{"formula": "Ni7Sn2GeAs2", "sg": "No. 139", "xc": "DFT-r2SCAN", "width of the photon-energy range with hyperbolic dispersion [eV]": 0.00, "average interband dielectric loss factor ε″ over the 800–2500 nm band": 54}
{"formula": "La6AuIn", "sg": "No. 139", "xc": "DFT-r2SCAN", "width of the photon-energy range with hyperbolic dispersion [eV]": 0.00, "average interband dielectric loss factor ε″ over the 800–2500 nm band": 57}
{"formula": "RuCu2Zn5", "sg": "No. 139", "xc": "DFT-r2SCAN", "width of the photon-energy range with hyperbolic dispersion [eV]": 0.00, "average interband dielectric loss factor ε″ over the 800–2500 nm band": 31}
{"formula": "Ag5In", "sg": "Amm2", "xc": "DFT-r2SCAN", "width of the photon-energy range with hyperbolic dispersion [eV]": 0.00, "average interband dielectric loss factor ε″ over the 800–2500 nm band": 43}
{"formula": "Cu5AuGa2", "sg": "No. 139", "xc": "DFT-r2SCAN", "width of the photon-energy range with hyperbolic dispersion [eV]": 0.00, "average interband dielectric loss factor ε″ over the 800–2500 nm band": 16}
{"formula": "Y2NiAl2", "sg": "No. 71", "xc": "DFT-r2SCAN", "width of the photon-energy range with hyperbolic dispersion [eV]": 0.00, "average interband dielectric loss factor ε″ over the 800–2500 nm band": 31}
{"formula": "Ag2GaAl2", "sg": "R-3m", "xc": "DFT-r2SCAN", "width of the photon-energy range with hyperbolic dispersion [eV]": 0.00, "average interband dielectric loss factor ε″ over the 800–2500 nm band": 76}
{"formula": "Ni2IrB", "sg": "No. 63", "xc": "DFT-r2SCAN", "width of the photon-energy range with hyperbolic dispersion [eV]": 0.00, "average interband dielectric loss factor ε″ over the 800–2500 nm band": 60}